Relaxed structures from a DFT study of the etch step (*Ge)(*GeH)Ge(OH)2 + H2O(g) → (*GeH)Ge(OH)3 + *GeH (H2O breaking the Ge-Ge back bond; once the site has reacted with 1 H2O) on Ge(110), with one H on each top Ge atom

They can include metastable forms, forms that only their symmetry keeps from distorting, and reference structures, such as a clean host or a free molecule. Many lattices were held, and may come from another functional. Learned potentials proposed many of the starting structures, and made any amorphous part.

A slab (60 Ge, 28 H and 3 O atoms), relaxed in r2SCAN+rVV10 with the first 24 atoms held:
91
Lattice="11.9997 0 0 0 11.3135 0 0 0 27.5" pbc="T T F"
H 2 0.518 6
H 6 0.518 6
H 10 0.518 6
H 0 3.724 6
H 4 3.724 6
H 8 3.724 6
H 2 6.175 6
H 6 6.175 6
H 10 6.175 6
H 0 9.381 6
H 4 9.381 6
H 8 9.381 6
Ge 2 1.414 7.253
Ge 6 1.414 7.253
Ge 10 1.414 7.253
Ge 0 2.828 7.253
Ge 4 2.828 7.253
Ge 8 2.828 7.253
Ge 2 7.071 7.253
Ge 6 7.071 7.253
Ge 10 7.071 7.253
Ge 0 8.485 7.253
Ge 4 8.485 7.253
Ge 8 8.485 7.253
Ge 2.013 0.004 9.23
Ge 4.005 4.234 9.248
Ge 7.99 4.235 9.234
Ge 11.994 4.238 9.232
Ge 1.998 5.644 9.228
Ge 5.997 5.659 9.239
Ge 9.994 5.655 9.233
Ge 0.017 9.915 9.225
Ge 4.006 9.904 9.243
Ge 7.992 9.906 9.236
Ge 10 11.303 9.231
Ge 6.003 0.017 9.271
Ge 2.001 1.395 11.238
Ge 9.99 1.392 11.229
Ge 4.005 2.807 11.248
Ge 8.006 2.828 11.234
Ge 11.99 2.801 11.212
Ge 1.999 7.049 11.22
Ge 5.988 7.081 11.227
Ge 10.024 7.142 11.172
Ge 0.027 8.517 11.219
Ge 3.979 8.478 11.234
Ge 7.989 8.503 11.236
Ge 5.998 1.392 11.325
Ge 8.12 4.381 13.112
Ge 10.086 5.766 13.149
Ge 9.968 -0.001 13.247
Ge 4.051 4.208 13.246
Ge 11.992 4.236 13.175
Ge 2.013 5.589 13.184
Ge 6.038 5.653 13.203
Ge 11.98 9.898 13.245
Ge 1.985 11.303 13.247
Ge 3.952 9.821 13.281
Ge 7.978 9.881 13.267
Ge 5.941 11.241 13.336
H 6.79 2.384 14.679
Ge 8.137 3.033 15.095
Ge 1.921 1.493 15.176
Ge 9.952 1.453 15.207
Ge 11.928 2.854 15.172
Ge 1.946 6.961 15.167
Ge 6.007 7.026 15.207
Ge 10.014 7.078 15.2
Ge 3.945 8.309 15.222
Ge 0.018 8.446 15.209
Ge 7.994 8.434 15.23
Ge 3.951 2.843 15.282
Ge 5.574 1.009 15.552
H 1.868 0.591 16.449
H 7.903 3.832 16.386
H 11.963 3.76 16.427
H 1.896 6.053 16.421
H 10.032 6.096 16.398
H 9.924 0.621 16.504
H 3.886 3.771 16.52
H 6.03 6.101 16.45
H 0.077 9.334 16.477
H 7.989 9.339 16.489
H 3.661 11.265 16.52
O 7.009 1.011 16.615
H 3.853 9.036 16.573
O 4.618 11.19 16.621
H 6.875 0.415 17.387
H 5.503 10.539 18.075
H 6.659 9.652 18.59
O 6.304 10.544 18.636

A slab (60 Ge, 28 H and 3 O atoms), relaxed in r2SCAN+rVV10 with the first 24 atoms held:
91
Lattice="11.9997 0 0 0 11.3135 0 0 0 27.5" pbc="T T F"
H 2 0.518 6
H 6 0.518 6
H 10 0.518 6
H 0 3.724 6
H 4 3.724 6
H 8 3.724 6
H 2 6.175 6
H 6 6.175 6
H 10 6.175 6
H 0 9.381 6
H 4 9.381 6
H 8 9.381 6
Ge 2 1.414 7.253
Ge 6 1.414 7.253
Ge 10 1.414 7.253
Ge 0 2.828 7.253
Ge 4 2.828 7.253
Ge 8 2.828 7.253
Ge 2 7.071 7.253
Ge 6 7.071 7.253
Ge 10 7.071 7.253
Ge 0 8.485 7.253
Ge 4 8.485 7.253
Ge 8 8.485 7.253
Ge 2.006 0.005 9.236
Ge 9.999 0.001 9.238
Ge -0.001 4.245 9.235
Ge 7.996 4.244 9.232
Ge 5.996 5.65 9.232
Ge 1.999 5.654 9.241
Ge 9.999 5.654 9.233
Ge 0.006 9.908 9.232
Ge 4.004 9.902 9.234
Ge 7.995 9.902 9.232
Ge 6.001 0.012 9.257
Ge 3.999 4.237 9.25
Ge 1.998 1.419 11.236
Ge 9.992 1.42 11.233
Ge 4.027 2.797 11.243
Ge 7.985 2.823 11.219
Ge 11.996 2.832 11.231
Ge 2.001 7.066 11.239
Ge 5.991 7.074 11.212
Ge 10.005 7.089 11.208
Ge 0.001 8.495 11.226
Ge 3.993 8.491 11.229
Ge 7.994 8.486 11.222
Ge 6.014 1.364 11.307
Ge 11.997 4.24 13.236
Ge 4.051 4.268 13.213
Ge 8.033 4.285 13.176
Ge 6.037 5.695 13.235
Ge 10.025 5.696 13.205
Ge 4.088 9.939 13.192
Ge 7.89 9.924 13.186
Ge 11.972 9.918 13.216
Ge 2.018 11.264 13.191
Ge 9.931 11.285 13.203
Ge 2.005 5.661 13.261
Ge 5.995 0.16 13.452
Ge 1.882 1.379 15.158
Ge 9.897 1.389 15.187
Ge 11.895 2.774 15.192
Ge 1.99 7.13 15.223
Ge 6.012 7.1 15.225
Ge 9.995 7.107 15.196
Ge 4.009 8.491 15.159
Ge 8.002 8.501 15.167
Ge 11.984 8.503 15.194
Ge 3.619 3.085 15.335
Ge 8.146 3.06 15.259
H 5.95 0.388 15.496
H 6.733 2.491 15.501
H 3.023 4.15 16.303
H 8.445 4.045 16.405
H 4.031 9.406 16.437
H 8.002 9.401 16.432
H 1.934 0.518 16.457
H 9.896 0.529 16.475
H 11.955 3.635 16.48
H 5.997 6.172 16.468
H 10.002 6.204 16.454
H 1.976 6.266 16.51
H 11.981 9.408 16.454
O 5.828 0.412 16.55
H 5.254 10.97 16.782
Ge 5.018 2.109 17.089
H 3.115 1.206 18.093
O 6.3 2.832 18.059
O 4.021 1.38 18.377
H 6.116 2.641 18.989

A slab (60 Ge, 28 H and 3 O atoms), relaxed in r2SCAN+rVV10 with the first 24 atoms held:
91
Lattice="11.9997 0 0 0 11.3135 0 0 0 27.5" pbc="T T F"
H 2 0.518 6
H 6 0.518 6
H 10 0.518 6
H 0 3.724 6
H 4 3.724 6
H 8 3.724 6
H 2 6.175 6
H 6 6.175 6
H 10 6.175 6
H 0 9.381 6
H 4 9.381 6
H 8 9.381 6
Ge 2 1.414 7.253
Ge 6 1.414 7.253
Ge 10 1.414 7.253
Ge 0 2.828 7.253
Ge 4 2.828 7.253
Ge 8 2.828 7.253
Ge 2 7.071 7.253
Ge 6 7.071 7.253
Ge 10 7.071 7.253
Ge 0 8.485 7.253
Ge 4 8.485 7.253
Ge 8 8.485 7.253
Ge 2.008 0.004 9.236
Ge 9.997 0.001 9.239
Ge 7.996 4.241 9.235
Ge 11.998 4.244 9.233
Ge 5.996 5.649 9.233
Ge 1.999 5.652 9.24
Ge 9.997 5.653 9.232
Ge 0.006 9.909 9.232
Ge 4.005 9.901 9.234
Ge 7.994 9.902 9.232
Ge 6.001 0.011 9.255
Ge 4 4.236 9.252
Ge 1.998 1.419 11.234
Ge 9.99 1.42 11.235
Ge 4.027 2.796 11.245
Ge 7.982 2.823 11.223
Ge 11.996 2.831 11.228
Ge 2 7.063 11.239
Ge 5.992 7.071 11.216
Ge 10.003 7.088 11.206
Ge 0 8.492 11.223
Ge 3.994 8.485 11.227
Ge 7.994 8.486 11.222
Ge 6.013 1.361 11.304
Ge 11.993 4.241 13.231
Ge 4.053 4.258 13.222
Ge 8.03 4.28 13.185
Ge 6.035 5.691 13.239
Ge 10.019 5.694 13.202
Ge 4.085 9.938 13.184
Ge 7.894 9.921 13.188
Ge 11.968 9.915 13.212
Ge 2.013 11.26 13.186
Ge 9.93 11.288 13.207
Ge 2.007 5.654 13.259
Ge 5.995 0.155 13.444
Ge 1.87 1.377 15.149
Ge 9.893 1.392 15.192
Ge 11.889 2.776 15.185
Ge 1.991 7.127 15.217
Ge 6.011 7.102 15.226
Ge 9.994 7.103 15.194
Ge 4.007 8.492 15.152
Ge 8.003 8.5 15.172
Ge 11.983 8.498 15.19
Ge 3.618 3.068 15.342
Ge 8.134 3.054 15.27
H 5.933 0.37 15.475
H 6.726 2.477 15.512
H 3.02 4.129 16.311
H 1.909 0.507 16.443
H 8.432 4.04 16.417
H 4.019 9.409 16.43
H 8.005 9.401 16.436
O 5.794 0.362 16.53
H 9.901 0.53 16.478
H 11.956 3.641 16.47
H 5.987 6.179 16.472
H 10.006 6.2 16.452
H 1.984 6.269 16.506
H 11.985 9.402 16.45
H 5.206 10.917 16.723
Ge 4.978 2.041 17.097
H 3.058 1.128 18.053
O 6.262 2.737 18.084
O 3.96 1.293 18.355
H 6.08 2.526 19.01

A slab (60 Ge, 28 H and 3 O atoms), relaxed in r2SCAN+rVV10 with the first 24 atoms held:
91
Lattice="11.9997 0 0 0 11.3135 0 0 0 27.5" pbc="T T F"
H 2 0.518 6
H 6 0.518 6
H 10 0.518 6
H 0 3.724 6
H 4 3.724 6
H 8 3.724 6
H 2 6.175 6
H 6 6.175 6
H 10 6.175 6
H 0 9.381 6
H 4 9.381 6
H 8 9.381 6
Ge 2 1.414 7.253
Ge 6 1.414 7.253
Ge 10 1.414 7.253
Ge 0 2.828 7.253
Ge 4 2.828 7.253
Ge 8 2.828 7.253
Ge 2 7.071 7.253
Ge 6 7.071 7.253
Ge 10 7.071 7.253
Ge 0 8.485 7.253
Ge 4 8.485 7.253
Ge 8 8.485 7.253
Ge 2.006 0.005 9.238
Ge 10.002 -0.001 9.239
Ge 0 4.244 9.234
Ge 8 4.247 9.234
Ge 1.998 5.655 9.24
Ge 5.997 5.654 9.237
Ge 10.002 5.657 9.235
Ge 0.009 9.904 9.235
Ge 3.999 9.897 9.238
Ge 8.001 9.899 9.235
Ge 6.001 11.308 9.225
Ge 3.999 4.24 9.253
Ge 1.999 1.417 11.236
Ge 6.009 1.401 11.212
Ge 9.996 1.417 11.231
Ge 7.999 2.834 11.228
Ge 11.998 2.834 11.233
Ge 2 7.051 11.248
Ge 5.992 7.064 11.233
Ge 10.009 7.087 11.215
Ge 0.007 8.493 11.231
Ge 3.991 8.477 11.232
Ge 7.995 8.482 11.23
Ge 4.013 2.815 11.258
Ge 9.967 0.003 13.225
Ge 11.998 4.235 13.24
Ge 8.033 4.273 13.206
Ge 6.027 5.67 13.246
Ge 10.022 5.688 13.208
Ge 3.992 9.882 13.231
Ge 7.985 9.886 13.23
Ge 11.98 9.912 13.224
Ge 1.996 11.3 13.217
Ge 5.985 11.278 13.169
Ge 4.055 4.219 13.276
Ge 2.02 5.629 13.258
H 5.957 0.88 14.397
Ge 1.915 1.404 15.189
Ge 9.926 1.413 15.21
Ge 11.924 2.779 15.2
Ge 1.986 7.095 15.212
Ge 5.994 7.089 15.229
Ge 9.998 7.095 15.203
Ge 3.99 8.473 15.221
Ge 7.993 8.477 15.22
Ge 11.991 8.485 15.195
Ge 8.137 3.033 15.283
Ge 3.7 3.038 15.419
H 6.77 2.382 15.504
H 3.032 4.142 16.284
H 1.918 0.491 16.448
H 8.425 4.032 16.416
H 9.93 0.521 16.473
H 11.964 3.67 16.467
H 1.952 6.235 16.499
H 5.995 6.165 16.474
H 10.018 6.184 16.454
H 3.981 9.382 16.471
H 8.003 9.393 16.469
H 11.998 9.387 16.455
O 5.617 0.402 16.796
Ge 4.995 2.024 17.211
H 5.938 11.282 17.597
O 6.277 2.918 18.06
H 3.049 1.352 18.312
O 3.847 1.826 18.572
H 5.945 3.162 18.933

A slab (60 Ge, 28 H and 3 O atoms), relaxed in r2SCAN+rVV10 with the first 24 atoms held:
91
Lattice="11.9997 0 0 0 11.3135 0 0 0 27.5" pbc="T T F"
H 2 0.518 6
H 6 0.518 6
H 10 0.518 6
H 0 3.724 6
H 4 3.724 6
H 8 3.724 6
H 2 6.175 6
H 6 6.175 6
H 10 6.175 6
H 0 9.381 6
H 4 9.381 6
H 8 9.381 6
Ge 2 1.414 7.253
Ge 6 1.414 7.253
Ge 10 1.414 7.253
Ge 0 2.828 7.253
Ge 4 2.828 7.253
Ge 8 2.828 7.253
Ge 2 7.071 7.253
Ge 6 7.071 7.253
Ge 10 7.071 7.253
Ge 0 8.485 7.253
Ge 4 8.485 7.253
Ge 8 8.485 7.253
Ge 2.013 0.005 9.231
Ge 4.004 4.232 9.249
Ge 7.988 4.235 9.234
Ge 11.992 4.238 9.232
Ge 1.997 5.643 9.228
Ge 5.995 5.658 9.239
Ge 9.992 5.655 9.234
Ge 0.017 9.914 9.224
Ge 4.006 9.904 9.243
Ge 7.992 9.906 9.234
Ge 10 11.303 9.23
Ge 6.003 0.015 9.272
Ge 2.001 1.396 11.238
Ge 9.989 1.391 11.228
Ge 8.002 2.823 11.232
Ge 11.988 2.802 11.211
Ge 1.997 7.049 11.219
Ge 5.987 7.079 11.228
Ge 10.02 7.142 11.174
Ge 0.024 8.516 11.217
Ge 3.979 8.479 11.234
Ge 7.986 8.505 11.234
Ge 5.995 1.389 11.332
Ge 4.004 2.808 11.251
Ge 8.113 4.376 13.109
Ge 10.08 5.763 13.15
Ge 11.989 4.24 13.172
Ge 2.01 5.591 13.185
Ge 6.035 5.656 13.209
Ge 11.978 9.895 13.245
Ge 1.982 11.301 13.245
Ge 9.966 11.309 13.245
Ge 4.048 4.209 13.25
Ge 3.951 9.822 13.281
Ge 7.978 9.874 13.27
Ge 5.945 11.24 13.348
H 6.769 2.428 14.758
Ge 8.148 3.047 15.105
Ge 1.914 1.491 15.173
Ge 9.95 1.45 15.203
Ge 11.924 2.856 15.167
Ge 1.946 6.963 15.168
Ge 6.013 7.03 15.215
Ge 10.007 7.076 15.199
Ge 3.947 8.308 15.222
Ge 0.013 8.441 15.207
Ge 7.996 8.44 15.241
Ge 3.947 2.84 15.289
Ge 5.57 1.006 15.572
H 1.846 0.582 16.44
H 11.958 3.763 16.422
H 7.975 3.867 16.393
H 1.894 6.051 16.42
H 6.027 6.093 16.448
H 10.033 6.098 16.401
H 9.927 0.619 16.501
H 3.876 3.765 16.529
H 0.075 9.332 16.473
H 8.005 9.341 16.495
H 3.654 11.222 16.497
O 7 1.005 16.648
H 3.846 9.047 16.567
O 4.604 11.22 16.669
H 6.891 0.344 17.365
H 5.517 10.425 18.003
O 6.365 10.267 18.463
H 6.205 10.49 19.385

A slab (60 Ge, 28 H and 3 O atoms), relaxed in r2SCAN+rVV10 with the first 24 atoms held:
91
Lattice="11.9997 0 0 0 11.3135 0 0 0 27.5" pbc="T T F"
H 2 0.518 6
H 6 0.518 6
H 10 0.518 6
H 0 3.724 6
H 4 3.724 6
H 8 3.724 6
H 2 6.175 6
H 6 6.175 6
H 10 6.175 6
H 0 9.381 6
H 4 9.381 6
H 8 9.381 6
Ge 2 1.414 7.253
Ge 6 1.414 7.253
Ge 10 1.414 7.253
Ge 0 2.828 7.253
Ge 4 2.828 7.253
Ge 8 2.828 7.253
Ge 2 7.071 7.253
Ge 6 7.071 7.253
Ge 10 7.071 7.253
Ge 0 8.485 7.253
Ge 4 8.485 7.253
Ge 8 8.485 7.253
Ge 2.01 0.007 9.239
Ge -0.001 4.239 9.23
Ge 4.002 4.235 9.248
Ge 7.991 4.24 9.239
Ge 2 5.653 9.233
Ge 5.994 5.659 9.239
Ge 9.999 5.656 9.234
Ge 0.015 9.911 9.227
Ge 3.999 9.898 9.248
Ge 7.993 9.904 9.231
Ge 9.999 11.3 9.226
Ge 5.998 0.003 9.255
Ge 9.994 1.39 11.22
Ge 4.002 2.811 11.248
Ge 7.999 2.808 11.227
Ge 11.992 2.8 11.206
Ge 2.001 7.063 11.225
Ge 5.985 7.083 11.226
Ge 10.02 7.126 11.186
Ge 0.02 8.52 11.229
Ge 7.993 8.495 11.222
Ge 2.005 1.394 11.255
Ge 5.992 1.388 11.292
Ge 3.985 8.496 11.258
Ge 8.049 4.333 13.124
Ge 4.035 4.215 13.246
Ge 11.974 4.237 13.162
Ge 1.995 5.59 13.176
Ge 6.013 5.667 13.211
Ge 10.04 5.728 13.157
Ge 0.002 9.924 13.245
Ge 9.969 11.312 13.234
Ge 2.007 0.014 13.286
Ge 3.971 9.843 13.317
Ge 7.997 9.86 13.253
Ge 5.994 11.251 13.296
Ge 9.972 1.487 15.171
Ge 11.974 2.861 15.156
Ge 1.946 6.961 15.154
Ge 6.012 7.031 15.226
Ge 10.027 7.091 15.182
Ge 3.946 8.308 15.245
Ge 8.005 8.432 15.228
Ge 0.027 8.457 15.186
Ge 1.947 1.473 15.252
Ge 3.967 2.86 15.29
Ge 8.307 3.269 15.264
Ge 5.525 0.967 15.506
H 6.902 2.968 15.824
H 8.902 4.29 16.254
O 4.319 11.235 16.297
H 11.917 3.784 16.4
H 1.878 6.055 16.41
H 6.058 6.08 16.448
H 10.086 6.176 16.427
H 1.786 0.623 16.525
H 9.923 0.634 16.47
H 7.68 0.976 16.529
H 3.971 3.788 16.529
H 0.074 9.327 16.467
H 8.04 9.346 16.472
H 3.804 8.96 16.624
O 6.795 0.685 16.78
H 4.738 10.649 16.961
H 6.46 10.595 17.874
O 5.901 9.847 18.165
H 5.683 10.03 19.084

A slab (60 Ge, 28 H and 3 O atoms), relaxed in r2SCAN+rVV10 with the first 24 atoms held:
91
Lattice="11.9997 0 0 0 11.3135 0 0 0 27.5" pbc="T T F"
H 2 0.518 6
H 6 0.518 6
H 10 0.518 6
H 0 3.724 6
H 4 3.724 6
H 8 3.724 6
H 2 6.175 6
H 6 6.175 6
H 10 6.175 6
H 0 9.381 6
H 4 9.381 6
H 8 9.381 6
Ge 2 1.414 7.253
Ge 6 1.414 7.253
Ge 10 1.414 7.253
Ge 0 2.828 7.253
Ge 4 2.828 7.253
Ge 8 2.828 7.253
Ge 2 7.071 7.253
Ge 6 7.071 7.253
Ge 10 7.071 7.253
Ge 0 8.485 7.253
Ge 4 8.485 7.253
Ge 8 8.485 7.253
Ge 2.014 0.007 9.237
Ge 4.001 4.232 9.249
Ge 7.989 4.237 9.234
Ge 11.995 4.238 9.231
Ge 1.998 5.648 9.23
Ge 5.993 5.659 9.239
Ge 9.994 5.655 9.233
Ge 0.018 9.916 9.223
Ge 4.005 9.9 9.248
Ge 7.99 9.906 9.232
Ge 9.999 11.301 9.228
Ge 6.001 0.013 9.269
Ge 9.991 1.389 11.225
Ge 4.001 2.807 11.248
Ge 8.004 2.82 11.228
Ge 11.992 2.797 11.204
Ge 1.998 7.06 11.22
Ge 5.981 7.082 11.23
Ge 10.022 7.144 11.171
Ge 0.024 8.522 11.219
Ge 7.984 8.501 11.229
Ge 2.001 1.39 11.254
Ge 5.996 1.392 11.321
Ge 3.98 8.494 11.256
Ge 8.109 4.364 13.11
Ge 10.081 5.746 13.131
Ge 4.034 4.204 13.248
Ge 11.988 4.228 13.164
Ge 2.004 5.591 13.174
Ge 6.029 5.641 13.198
Ge 11.989 9.904 13.245
Ge 9.972 11.311 13.243
Ge 1.985 0.007 13.285
Ge 3.96 9.849 13.307
Ge 7.977 9.89 13.251
Ge 5.957 11.274 13.354
H 6.73 2.515 14.883
Ge 8.151 3.072 15.129
Ge 1.89 1.467 15.246
Ge 9.936 1.458 15.196
Ge 11.918 2.854 15.161
Ge 1.949 6.958 15.16
Ge 5.998 7.016 15.203
Ge 10.031 7.055 15.179
Ge 3.943 8.316 15.231
Ge 0.02 8.443 15.2
Ge 8.008 8.4 15.181
Ge 3.893 2.853 15.291
Ge 5.511 1.037 15.563
H 11.905 3.785 16.4
H 8.087 3.935 16.402
H 1.892 6.05 16.414
H 6.047 6.094 16.449
H 10.03 6.095 16.396
O 4.381 11.258 16.442
H 1.777 0.599 16.513
H 9.908 0.619 16.491
H 3.879 3.797 16.519
H 0.062 9.319 16.477
H 8.078 9.307 16.45
H 3.837 8.987 16.61
O 6.891 1.051 16.731
H 4.861 10.668 17.047
H 6.681 0.474 17.481
H 6.845 9.43 17.713
O 6.2 9.942 18.224
H 6.002 9.418 19.007

A slab (60 Ge, 28 H and 3 O atoms), relaxed in r2SCAN+rVV10 with the first 24 atoms held:
91
Lattice="11.9997 0 0 0 11.3135 0 0 0 27.5" pbc="T T F"
H 2 0.518 6
H 6 0.518 6
H 10 0.518 6
H 0 3.724 6
H 4 3.724 6
H 8 3.724 6
H 2 6.175 6
H 6 6.175 6
H 10 6.175 6
H 0 9.381 6
H 4 9.381 6
H 8 9.381 6
Ge 2 1.414 7.253
Ge 6 1.414 7.253
Ge 10 1.414 7.253
Ge 0 2.828 7.253
Ge 4 2.828 7.253
Ge 8 2.828 7.253
Ge 2 7.071 7.253
Ge 6 7.071 7.253
Ge 10 7.071 7.253
Ge 0 8.485 7.253
Ge 4 8.485 7.253
Ge 8 8.485 7.253
Ge 2.011 0.006 9.23
Ge 4.004 4.232 9.249
Ge 7.988 4.235 9.234
Ge 11.992 4.238 9.231
Ge 1.997 5.642 9.226
Ge 5.995 5.659 9.239
Ge 9.992 5.655 9.233
Ge 0.016 9.915 9.223
Ge 4.006 9.905 9.241
Ge 7.991 9.906 9.234
Ge 9.998 11.303 9.23
Ge 6.003 0.016 9.272
Ge 2.001 1.397 11.236
Ge 9.989 1.391 11.228
Ge 4.006 2.806 11.249
Ge 8.004 2.825 11.233
Ge 11.988 2.802 11.209
Ge 1.996 7.051 11.215
Ge 5.987 7.081 11.227
Ge 10.019 7.142 11.172
Ge 0.023 8.517 11.216
Ge 3.978 8.478 11.229
Ge 7.986 8.507 11.235
Ge 5.997 1.389 11.332
Ge 8.114 4.379 13.11
Ge 10.081 5.767 13.149
Ge 4.05 4.21 13.245
Ge 11.99 4.243 13.168
Ge 2.013 5.592 13.181
Ge 6.036 5.658 13.205
Ge 11.979 9.895 13.245
Ge 1.982 11.303 13.243
Ge 9.967 11.31 13.247
Ge 3.948 9.82 13.276
Ge 7.978 9.873 13.272
Ge 5.942 11.233 13.344
H 6.786 2.391 14.707
Ge 8.142 3.036 15.096
Ge 1.919 1.494 15.17
Ge 9.957 1.454 15.205
Ge 11.929 2.862 15.166
Ge 1.947 6.961 15.165
Ge 6.01 7.029 15.214
Ge 10.007 7.078 15.2
Ge 3.946 8.308 15.218
Ge 0.015 8.441 15.207
Ge 7.994 8.439 15.243
Ge 3.953 2.841 15.281
Ge 5.573 1.006 15.563
H 1.85 0.585 16.437
H 7.922 3.839 16.388
H 11.965 3.768 16.421
H 1.896 6.05 16.417
H 6.021 6.085 16.442
H 10.034 6.097 16.399
H 9.933 0.625 16.505
H 3.882 3.765 16.523
H 0.08 9.331 16.474
H 8.001 9.341 16.497
H 3.658 11.238 16.507
O 7.006 1.012 16.633
H 3.845 9.054 16.559
O 4.609 11.228 16.671
H 6.892 0.374 17.37
H 5.523 10.478 18.028
O 6.368 10.337 18.5
H 6.199 10.583 19.413

A slab (60 Ge, 28 H and 3 O atoms), relaxed in r2SCAN+rVV10 with the first 24 atoms held:
91
Lattice="11.9997 0 0 0 11.3135 0 0 0 27.5" pbc="T T F"
H 2 0.518 6
H 6 0.518 6
H 10 0.518 6
H 0 3.724 6
H 4 3.724 6
H 8 3.724 6
H 2 6.175 6
H 6 6.175 6
H 10 6.175 6
H 0 9.381 6
H 4 9.381 6
H 8 9.381 6
Ge 2 1.414 7.253
Ge 6 1.414 7.253
Ge 10 1.414 7.253
Ge 0 2.828 7.253
Ge 4 2.828 7.253
Ge 8 2.828 7.253
Ge 2 7.071 7.253
Ge 6 7.071 7.253
Ge 10 7.071 7.253
Ge 0 8.485 7.253
Ge 4 8.485 7.253
Ge 8 8.485 7.253
Ge 2.005 0.006 9.237
Ge 7.997 4.247 9.232
Ge 11.998 4.243 9.236
Ge 1.997 5.655 9.24
Ge 5.994 5.653 9.236
Ge 9.999 5.657 9.236
Ge 0.009 9.904 9.234
Ge 3.998 9.898 9.237
Ge 8.001 9.899 9.236
Ge 6.001 11.31 9.228
Ge 10.003 11.312 9.238
Ge 3.996 4.238 9.254
Ge 2.001 1.412 11.238
Ge 6.007 1.401 11.22
Ge 10.001 1.416 11.232
Ge 0.002 2.833 11.235
Ge 8.001 2.83 11.223
Ge 1.999 7.049 11.248
Ge 5.99 7.065 11.229
Ge 10.011 7.088 11.216
Ge 0.009 8.494 11.228
Ge 3.989 8.476 11.229
Ge 7.995 8.481 11.231
Ge 4.01 2.816 11.262
Ge 0.005 4.23 13.247
Ge 8.035 4.295 13.182
Ge 6.018 5.674 13.245
Ge 10.036 5.692 13.212
Ge 3.988 9.879 13.226
Ge 7.986 9.883 13.232
Ge 11.987 9.908 13.224
Ge 1.997 11.305 13.224
Ge 5.984 11.271 13.175
Ge 9.972 11.308 13.221
Ge 4.051 4.214 13.286
Ge 2.023 5.632 13.261
H 5.944 0.856 14.416
Ge 1.925 1.384 15.214
Ge 9.945 1.4 15.208
Ge 11.941 2.77 15.207
Ge 8.147 3.008 15.225
Ge 1.993 7.094 15.22
Ge 6.002 7.092 15.227
Ge 10.008 7.096 15.209
Ge 0.001 8.488 15.2
Ge 3.996 8.475 15.221
Ge 8.003 8.478 15.226
Ge 3.689 3.038 15.43
H 6.769 2.379 15.475
H 2.998 4.151 16.267
H 8.394 3.996 16.397
H 1.923 0.468 16.458
H 9.906 0.522 16.479
H 11.96 3.663 16.472
H 1.955 6.234 16.504
H 5.996 6.165 16.471
H 10.027 6.18 16.456
H 0.007 9.393 16.457
H 3.992 9.39 16.469
H 8.009 9.394 16.473
O 5.771 0.527 16.897
Ge 5.03 2.114 17.24
H 6.8 3.589 17.636
H 5.573 11.26 17.644
O 6.109 3.18 18.171
O 3.829 1.708 18.493
H 3.88 2.348 19.212

A slab (60 Ge, 28 H and 3 O atoms), relaxed in r2SCAN+rVV10 with the first 24 atoms held:
91
Lattice="11.9997 0 0 0 11.3135 0 0 0 27.5" pbc="T T F"
H 2 0.518 6
H 6 0.518 6
H 10 0.518 6
H 0 3.724 6
H 4 3.724 6
H 8 3.724 6
H 2 6.175 6
H 6 6.175 6
H 10 6.175 6
H 0 9.381 6
H 4 9.381 6
H 8 9.381 6
Ge 2 1.414 7.253
Ge 6 1.414 7.253
Ge 10 1.414 7.253
Ge 0 2.828 7.253
Ge 4 2.828 7.253
Ge 8 2.828 7.253
Ge 2 7.071 7.253
Ge 6 7.071 7.253
Ge 10 7.071 7.253
Ge 0 8.485 7.253
Ge 4 8.485 7.253
Ge 8 8.485 7.253
Ge 2.005 0.006 9.236
Ge 7.996 4.246 9.233
Ge 11.996 4.244 9.234
Ge 1.997 5.654 9.24
Ge 5.994 5.653 9.236
Ge 9.998 5.657 9.234
Ge 0.008 9.905 9.234
Ge 3.998 9.898 9.237
Ge 8 9.899 9.237
Ge 6.001 11.311 9.231
Ge 10.002 11.312 9.238
Ge 3.996 4.238 9.254
Ge 1.999 1.414 11.234
Ge 6.005 1.402 11.225
Ge 9.999 1.416 11.23
Ge 0.001 2.834 11.233
Ge 7.999 2.83 11.226
Ge 1.997 7.051 11.245
Ge 5.991 7.066 11.228
Ge 10.013 7.085 11.215
Ge 0.008 8.494 11.228
Ge 3.989 8.476 11.228
Ge 7.997 8.479 11.229
Ge 4.009 2.817 11.263
Ge 0.006 4.229 13.245
Ge 8.03 4.294 13.185
Ge 6.015 5.677 13.245
Ge 10.034 5.687 13.21
Ge 3.987 9.879 13.224
Ge 7.985 9.878 13.231
Ge 11.985 9.91 13.223
Ge 1.997 11.306 13.219
Ge 5.984 11.267 13.179
Ge 9.968 11.306 13.217
Ge 4.047 4.221 13.282
Ge 2.021 5.638 13.259
H 5.943 0.837 14.433
Ge 1.924 1.384 15.208
Ge 9.935 1.399 15.202
Ge 11.935 2.764 15.201
Ge 8.133 3.005 15.23
Ge 1.993 7.1 15.221
Ge 6.001 7.095 15.229
Ge 10.01 7.093 15.206
Ge 3.997 8.479 15.221
Ge 8.005 8.473 15.225
Ge 11.998 8.49 15.2
Ge 3.663 3.064 15.428
H 6.755 2.379 15.481
H 2.935 4.178 16.23
H 8.386 3.994 16.401
H 1.929 0.471 16.455
H 9.905 0.52 16.474
H 11.952 3.656 16.467
H 1.959 6.241 16.507
H 5.994 6.166 16.471
H 10.031 6.177 16.455
H 3.996 9.397 16.467
H 8.013 9.392 16.47
H 11.998 9.393 16.458
O 5.763 0.627 16.979
Ge 4.986 2.208 17.277
H 5.505 0.032 17.695
H 6.788 3.647 17.65
O 6.049 3.318 18.174
O 3.774 1.84 18.531
H 3.897 2.439 19.276
